First-principles data

Calculations on Mg6Zn3Cd (Cm) with HSEsol yield a computed E<sub>g</sub> of 0.0 eV.